Computed values

Compound & Case & Theory & Work function [eV] \\
\hline
alpha-Po & (311) surface plane, 8.0 Å thick film & optPBE-vdW & 4.42 \\